| formula | symmetry | case | functional | remark | result |
|---|---|---|---|---|---|
| non-crystalline Ga-Zn oxide of metal composition Ga:Zn = 1:2 | - | O atom (bonded to 4 Zn; 3.76 Å from the defect) at interstitial H (charge -1; as H on metal; nearest metals Zn at 1.7 Å, Ga at 1.7 Å, Zn at 2.7 Å, Zn at 3.0 Å and Zn at 3.1 Å) | LAK on r2SCAN geometries | such values missed their lab check; a learned potential made the glass; usually not the lowest form at this charge; the sign means little, as η is near 1 | ¹⁷O quadrupole coupling constant (C_Q) -1.24 MHz |
| hydrogen-terminated silicon (100)-(2×1) with singly capped dimer atoms, modified by adding 2.5 × 10¹⁴ cm⁻² of HCl | - | recoil ejection of SiHCl from the surface, kick along the outward normal to the group SiHCl as a whole, which has 2 Si-Si bonds to the surface and whose Si lies 3.12 Å below the highest atom, 1.18 nm² cell at 0 K | RPBE on r2SCAN geometries | the same calculation in r2SCAN missed its lab check on differences between elements' cohesive energies | energy to remove a neutral SiHCl fragment to infinity without any relaxation 3.80 eV |
| clean GaAs(110) surface under +3.0% in-plane strain | - | neutral Si atom on Ga's site, 1.44 nm² cell | RPBE//r2SCAN+rVV10 | r2SCAN+rVV10 missed its lab check | segregation energy from the sixth atomic layer to the top atomic layer, negative if favourable -0.60 eV; total-energy difference E$_{2nd}$ layer − E$_{6th}$ layer -0.37 eV; layer-6-to-layer-4 segregation energy, negative values favour segregation -0.15 eV |
| gaseous Ir(CH3C(O)O)F5 | - | - | PBE0-D3(BJ)//ωB97X-D3(BJ) | the doublet is spin-contaminated, so the true gap may be twice this; strong spin-orbit coupling is left out | quartet-to-doublet spin-state energy difference, E$_{doublet}$ − E$_{quartet}$ 21.1 kJ mol⁻¹ |
| monoclinic ZrO2 | P21/c | Nb on Zr's site, charge 0, spin 1/2, about C1 symmetry, nucleus: Zr with 7 O at 2.05 to 2.28 Å, 3.43 Å from the atom with the most spin | r2SCAN on HSE06 geometries | hardly checked against measurements for such a metal; the isotropic part lacks core polarization; in a test radical the isotropic part was over 25% off the all-electron value | Zr-91 spin-dipolar hyperfine constant A$_{dip}$ (A∥ = A$_{iso}$ + 2A_dip) -0.50 MHz |
| zincblende GaSb | - | Sb-site Si adjacent to a Sb vacancy, charge 0, atom: Ga with 1 Si at 2.39 Å and 2 Sb at 2.64 Å, 2.4 Å from the defect | r²SCAN | - | ground-state q$_{Bader}$(Ga) 0.24 e; change in Ga Bader charge relative to the perfect crystal -0.07 e |
| interstitial H in amorphous In-Si oxide (In:Si = 14:1) | - | 152-atom sample no. 6 | HSE | a learned potential made the glass; not checked against measurements; the RPA puts such levels lower in energy | charge transition level ε(+1/-1) below the CBM using the lowest-energy site of each charge state (-1 state restricted to the hydride) -1.51 eV |
| tetragonal PbTiO3 | P4mm | interstitial Co | r2SCAN with HSE06 band edges | a lower state may be missing; less sure for a partly filled d or f shell; the host's gap is unsure | donor level (0/+) above E$_v$ 2.67 eV; donor level (0/+) below E$_c$ 0.39 eV |
| monoclinic HfO$_2$ | - | O-site N adjacent to Hf-site Nb, charge +1, spin 1/2, on the O site with 3 Hf at a mean 2.08 Å, about C1 symmetry, nucleus: Nb with 6 O at 1.92 to 2.20 Å and 1 N at 2.01 Å, part of the defect, 2.01 Å from the atom with the most spin | DD-PBE0 on HSE06 geometries | this charge is never the stable one | N↑ − N↓ in the atom's Voronoi cell -0.021 electrons |
| reaction TiCpCl3* → TiCpCl2* + Cl* on Al-terminated Al3Ti(110) precovered with 5.0 C2H5 per nm² | - | 1.4 nm² cell | RPBE//rev-vdW-DF2 | the program warned about an electronic state; the layer rearranges into a higher form than its reference, and a lower one may exist; the reactant is unbound in this method, so this means little | reaction barrier measured from the adsorbed reactant 1.31 eV |
| amorphous indium gallium zinc oxide with an atomic ratio of In:Ga:Zn = 5:1:6 | - | O atom (neighbours Zn at 2.00 Å (which has 4 O), In at 2.11 Å (5 O), In at 2.17 Å (5 O), In at 2.26 Å (4 O); 2.55 Å from the defect) at an O vacancy with one H 2.4 Å away (charge 0; as H on metal; the missing O was bonded to 2 In and 2 Zn; the metals nearest to the vacant site are In at 1.8 Å, In at 2.0 Å, In at 2.5 Å, Zn at 2.5 Å and Zn at 2.8 Å) | HSE06 on r2SCAN geometries | not checked against measurements; a learned potential made the glass; it may ionize in a larger cell; this form is never the stable one in HSE06 | one-third of the trace of the ¹⁷O hyperfine tensor -43.2 MHz; ¹⁷O hyperfine principal value (smallest in magnitude) -34.4 MHz; ¹⁷O hyperfine principal value (intermediate in magnitude) -34.8 MHz; principal ¹⁷O hyperfine coupling constant of largest magnitude -60.3 MHz |
| alpha-Al$_2$O$_3$ | - | Al-site Ca adjacent to Al-site Zn, charge -1, spin 1/2, about C1 symmetry, nucleus: Al with 6 O at 1.85 to 1.98 Å, 1.85 Å from the atom with the most spin | HSE | the isotropic part lacks core polarization | ²⁷Al isotropic hyperfine coupling constant -14.1 MHz; ²⁷Al dipolar hyperfine coupling b (A$_∥$ = a$_{iso}$ + 2b) 0.77 MHz |
| gas-phase reaction CuI + CH$_3$CH(CH$_3$)OH → Cu(CH$_3$CH(CH$_3$)O) + HI | - | - | collision-limit rate theory on PW6B95-D3(BJ)//ωB97X-D3(BJ) | the same calculation in ωB97M-V missed its lab check on rates; no saddle was found, and the real rate may be far lower; the pair may be trapped as a complex | upper-bound log₁₀[k$_∞$(100 °C)/(cm³ molec⁻¹ s⁻¹)] -33.3; upper-bound log₁₀[k$_∞$(200 °C)/(cm³ molec⁻¹ s⁻¹)] -28.4; upper-bound log₁₀[k$_∞$(300 °C)/(cm³ molec⁻¹ s⁻¹)] -25.3; upper-bound log₁₀[k$_∞$(400 °C)/(cm³ molec⁻¹ s⁻¹)] -23.0 |
| amorphous In-Ga-Zn oxide (In:Ga:Zn = 2:3:1) | - | O atom (bonded to 2 In and 1 Ga at 1.83 to 2.14 Å), defect-free, quenched sample 5 | r2SCAN with semicore states | such values missed their lab check; a learned potential made the glass | ¹⁷O quadrupole coupling constant (C_Q) 4.10 MHz |
| amorphous In-Zn oxide (In:Zn = 5:1) | - | O atom (neighbours In at 2.01 Å (which has 6 O), In at 2.12 Å (6 O), In at 2.16 Å (5 O); 2.68 Å from the defect) at interstitial H (charge -1; as H on metal; nearest metals In at 1.8 Å, Zn at 1.9 Å, In at 2.8 Å, Zn at 2.9 Å and In at 2.9 Å) | r2SCAN ΔSCF | not checked against measurements; a learned potential made the glass; usually not the lowest form at this charge; without the cell's charged background, about 0.2 eV higher per unit of positive charge | core-electron binding energy shift ΔCEBE of O 1s from the O mean in the defect-free film -0.59 eV |
| an O vacancy with added H near the interface of Si4O5N2 on Si(001) | - | 4.7 Å into the amorphous Si4O5N2 from interface 1 | HSE | one site in one model; one charge is only metastable; the passivant doesn't stay bonded at the defect; the defect moves or rebonds away from this site; its rebonding leaves an atom further out short of a bond; its depth differs with its charge; this method missed its lab check | thermodynamic charge-state transition energy (+3/+2) from the top of the silicon valence band -0.71 eV; thermodynamic charge-state transition energy (+3/+1) from the top of the silicon valence band -1.01 eV; thermodynamic charge-state transition energy (+2/+1) from the top of the silicon valence band -1.30 eV |
| 4H-SiC | - | Si-site P adjacent to Si-site Sc, 4H polytype, charge +1, spin 1/2, on the quasi-cubic site of Si and the quasi-cubic site of Si, about C1 symmetry, nucleus: P with 4 C at 1.75 to 1.83 Å, part of the defect, 5.14 Å from the atom with the most spin | r2SCAN on HSE06 geometries | the isotropic part lacks core polarization | ³¹P isotropic hyperfine interaction a$_{iso}$ 1.82 MHz; ³¹P anisotropic hyperfine coupling constant b (A∥ = a + 2b) 0.36 MHz |
| the reaction Hf(N(CH3)2)4(NH3)* → Hf(N(CH3)2)4* + NH3* on Hf/N-terminated HfN(100) | - | - | harmonic transition-state theory on rev-vdW-DF2 | this method missed its lab check on barriers | log10(k$_f$/s⁻¹) at 200 °C 10.3; log10(k$_f$/s⁻¹) at 300 °C 11.0; log10(k$_f$/s⁻¹) at 400 °C 11.5; log10 k$_b$ (s⁻¹ per site, unit coverages) at 300 °C 1.9 |
| RhH(PF$_3$)$_4$* → Rh(PF$_3$)$_4$* + H* on Rh(111) already carrying 7.6 × 10¹⁴ O adatoms/cm² | - | 1.57 nm² cell | harmonic transition-state theory on optB88-vdW//rev-vdW-DF2 | the same calculation in rev-vdW-DF2 missed its lab check on clean surfaces' barriers; an adsorbed state may be short-lived; it may split as it lands; the layer has a lower arrangement that the search missed; the search may have missed a lower arrangement of the layer; may be too fast, as any rise to the separated fragments isn't counted | log10(k$_f$/s⁻¹) at 200 °C 2.9; log10(k$_f$/s⁻¹) at 300 °C 4.5; log10(k$_f$/s⁻¹) at 400 °C 5.6 |
| rutile SnO2 | P42/mnm | Tc on Sn's site, charge +2, spin 1/2, about D2h symmetry, nucleus: Tc with 6 O at 1.89 to 1.93 Å, part of the defect and with the most spin | HSE | transition-metal guests' couplings missed their lab check; the orbital term is left out, and may be large | smallest-magnitude principal value of the ⁹⁹Tc hyperfine tensor -118 MHz; ⁹⁹Tc HFC tensor principal component (intermediate in magnitude) -168 MHz; principal value of A(⁹⁹Tc) largest in magnitude -553 MHz; core-electron part of the hyperfine constant A$_{iso}$(⁹⁹Tc) -88.2 MHz |
| NH$_2$(ads) on clean Nb(110) | - | coverage 0.81 per nm², intact | r2SCAN+rVV10 | - | shortest bond from adsorbate N to surface Nb 2.24 Å; largest change in N-H bond length on adsorption -0.003 Å |
| non-crystalline In-Ga oxide of metal composition In:Ga = 2:1 | - | O atom (neighbours Ga at 1.93 Å (which has 5 O), In at 2.12 Å (6 O), In at 2.23 Å (6 O), In at 2.26 Å (6 O)), defect-free, quenched sample 3 | r2SCAN ΔSCF | not checked against measurements; a learned potential made the glass | core-electron binding energy shift ΔCEBE of O 1s from the O mean in the defect-free film 0.10 eV |
| amorphous In-Ga-Zn oxide (In:Ga:Zn = 3:2:1) | - | O atom (of a hydroxyl; neighbours Zn at 2.03 Å (which has 4 O), In at 2.23 Å (5 O), In at 2.24 Å (6 O); H at 0.969 Å; 0.97 Å from the defect) at interstitial H (charge +1; as a hydroxyl; nearest metals Zn at 2.3 Å, In at 2.4 Å, In at 2.6 Å, In at 2.7 Å and In at 3.5 Å), 1 eV broadening, energy scale calibrated to ZnO's measured peak | r2SCAN with half a core hole | not checked against measurements; a learned potential made the glass | maximum cross-section σ$_{max}$ of the 1st of 4 O K-edge absorption peaks 0.82 Mb; O K-edge XAS peak cross-section (peak 2 of 4) 0.73 Mb; photoabsorption cross-section σ at the 3rd of 4 O K-edge peaks 1.35 Mb; O K-edge XAS peak cross-section (peak 4 of 4) 1.08 Mb |
| surface reaction CH$_2$C_ads → CH$_2$_ads + C$_{ads}$ at the Si/Ti-terminated (0001) surface of Ti$_5$Si$_3$ | - | - | harmonic transition-state theory on optB88-vdW//rev-vdW-DF2 | the same calculation in rev-vdW-DF2 missed its lab check on barriers; the program warned about an electronic state; an adsorbed atom has sunk below the surface | log10(k$_f$/s⁻¹) at 200 °C 12.3; log10(k$_f$/s⁻¹) at 300 °C 12.5; log10(k$_f$/s⁻¹) at 400 °C 12.7; log10 k$_b$ (s⁻¹ per site, unit coverages) at 300 °C -11.0 |
| dissociation of adsorbed SiH$_4$ into SiH$_3$* and H* on Si-terminated NbSi$_2$(10$\bar{1}$2) bearing 7.8 CH$_3$O per nm² | - | 1.53 nm² cell | rev-vdW-DF2 | not checked against measurements; the surface itself rearranges; an adsorbed state may be short-lived; it may split as it lands; the layer rearranges into a higher form than its reference, and a lower one may exist | reaction energy with each species adsorbed separately 0.11 eV |
| metal-insulator-metal stack of monoclinic (001) HfO$_2$ with (111) TiN electrodes | - | Ti atom (bonded to 4 N at 2.05 to 2.11 Å and 1 O at 2.23 Å; bonded to the added N; in the electrode's outer plane) at interstitial N (1.4 Å outside the electrode's outer plane) in a stack | LAK ΔSCF on r2SCAN geometries | atoms' shifts narrowly missed their lab check; one small model of the interface | Ti 2p binding energy shift with respect to the same atom without the defect 0.10 eV |
| reaction Ir(hfac)(CO)2* → Ir(hfac)(CO)* + CO* on Ir(111) precovered with 5.6 NH per nm² | - | 1.61 nm² cell, hfac: hexafluoroacetylacetonate | harmonic transition-state theory on r2SCAN+rVV10//rev-vdW-DF2 | the same calculation in rev-vdW-DF2 missed its lab check on clean surfaces' barriers; the layer has a lower arrangement that the search missed; the barrier may be too high, as the path starts above the reactants' lowest state; counts from the reactant's rearranged layer; the top may be too high, as its layer is in a higher form than the reactant's; the search may have missed a lower arrangement of the layer; may be too fast, as any rise to the separated fragments isn't counted | log10(reaction probability per collision from the gas) at 300 °C, site blocking by the layer ignored 0.0 |
| bare Cu(111) | - | ordered monolayer of the phosphonic acid C6H2F5O3P (R-PO(OH)2 → RPO3H* + ½ H2, R = pentafluorophenyl), 3.64 molecules per nm², 2 per cell | r2SCAN+rVV10 on rev-vdW-DF2 geometries | this kind of calculation missed its lab check; such changes were mostly too negative | work-function modification Δϕ due to the coating 0.15 eV |
| amorphous indium gallium zinc oxide with an atomic ratio of In:Ga:Zn = 5:1:3 | - | H atom (neighbours Zn at 1.67 Å (which has 4 O), In at 2.11 Å (5 O); nearest O at 2.63 and 2.79 Å) at an O vacancy holding one H (charge -1; as H on metal; the missing O was bonded to 2 In, 1 Ga and 1 Zn; nearest metals Ga at 1.8 Å, In at 2.1 Å, In at 2.2 Å, Zn at 2.2 Å and In at 3.5 Å) | HSE06 on r2SCAN geometries | such values missed their lab check, which had only other elements; a learned potential made the glass; it may ionize in a larger cell; metals trap two of the electrons, and in HSE06 such forms are almost never as stable as charge +1 | ²H C_Q 0.064 MHz; asymmetry η$_Q$ of the quadrupole coupling tensor 0.07 |
| Ge self-diffusion along the Σ9 (221)[1-10] symmetric tilt grain boundary in diamond-cubic Ge | - | charge 0 | DD-PBE0 | not checked against measurements; a filled level lies in the conduction band, so the defect's own charge may not be the cell's; its electronic state is unsure | migration energy of the Ge self-interstitial atom (SIA) in the [1$\bar{1}$0] direction 0.37 eV |
| gas-phase protonolysis Rh(Me-amd)(CO)$_2$ + HCOOH → Rh(HCOO)(CO)$_2$ + HMe-amd | - | HMe-amd: N,N'-dimethylacetamidine, Me-amd: N,N'-dimethylacetamidinate | ωB97X-D3(BJ) | - | reaction entropy ΔS$_r$ (298 K, 1 bar) 8.1 J/(mol K) |
| gas-phase protolysis Sc(Me-amd)3 + CH3OH → Sc(Me-amd)2(CH3O) + HMe-amd | - | HMe-amd: N,N'-dimethylacetamidine, Me-amd: N,N'-dimethylacetamidinate | ωB97X-D3(BJ) | - | reaction entropy ΔS$_r$ (298 K, 1 bar) 55.7 J/(mol K); ZPE contribution to the enthalpy of reaction 1.1 kJ mol⁻¹ |